Simulation summary

Formula  Method  Remark  Result
Pmc21 AlGaN2(010) [wurtzite (10-10)] on R-3m AgInO2(01-12)  r2SCAN+rVV10  -  work of separation 1.15 J/m²; shortest distance across 1.93 Å; interface dipole -0.23 eV
P-6m2 MoC(10-10) on Fm-3m PbTe(100)  r2SCAN+rVV10  this method failed a lab check: work of separation  work of separation 1.17 J/m²
P63/mmc Ti3Al(10-10) on C2/m Al2O3(100)  r2SCAN+rVV10  this method failed a lab check: work of separation  work of separation 1.42 J/m²
cubic CdTe(111)B/orthorhombic BaSiO<sub>3</sub>(001)  r2SCAN+rVV10  -  work of separation 0.57 J/m²; shortest distance across 2.13 Å; interface dipole 1.37 eV
δ-MoN-structured MoN(10−10)–Rh(001) interface  r2SCAN+rVV10  -  work of separation 3.86 J/m²; work of adhesion (at most twice the metal's surface energy) 3.86 J/m²; contact angle 75 degrees; spacing 1.63 Å
R-3c LaCuO3(11-20) on C2/c PrNbO4(010)  r2SCAN+rVV10  this method failed a lab check: work of separation  work of separation 1.41 J/m²
Cmcm Y3Ge4(001) on P-3m1 MgO2H2(0001)  r2SCAN+rVV10  this method failed a lab check: work of separation  work of separation 0.76 J/m²
monoclinic SrBi<sub>2</sub>O<sub>4</sub>(100)/monoclinic Cu<sub>2</sub>GeS<sub>3</sub>(010)  r2SCAN+rVV10  -  work of separation 0.53 J/m²; shortest distance across 1.78 Å; interface dipole -1.72 eV